| Crystal | Symmetry | System | Method | Remark | Result |
|---|---|---|---|---|---|
| ScIn<sub>2</sub>Al | P4/mmm | on the lattice of YIn2Al | HSE06 | - | calculated band gap 0.00 eV |
| RbCa<sub>2</sub>Cl<sub>5</sub> | Immm | - | LDA | without LO-TO splitting | highest Γ-point phonon frequency 283 cm^-1 |